Calculated properties

## HfGe on Si(001)
r2SCAN meta-GGA results
specific interface energy γ$_i$: 0.878 J/m²